| formula | space group | case | method | density of states within about 0.4 eV of the Fermi energy [states/eV per atom] |
|---|---|---|---|---|
| CaRhAl5 | P4/mmm | - | WC | 0.352 |
| Mg₄Rh₇As₆ | Im3̄m, No. 229 | neutral Mg-on-As antisite (Mg_As), 34-atom cell | HSE | 0.226 |